We ran HSE06 on Cr$_{2}$MoVN$_{4}$ [P$\bar{6}$m2] and found that its theoretical band gap is 0.00 eV.